Simulation summary

α-cristobalite SiO2(101) slab with single (Q3) silanols at a coverage of 4.9 nm⁻², C atom (in C3H8ClOSi; bonded to 2 H, C and Si) of the adsorbed product of the step O-Si(nPr)Cl2* + H2O → O-Si(nPr)Cl(OH)* + HCl (earlier: Si(nPr)Cl3 binds at O-H and loses Cl as HCl), 0.61 nm⁻² coverage
functional: PBEsol ΔSCF on r2SCAN+rVV10 geometries
remark: not checked against measurements; the product may have lower forms
core-level C 1s binding-energy shift (relative to C bonded to 2 H, C and Si in gaseous Si(nPr)Cl3): -0.69 eV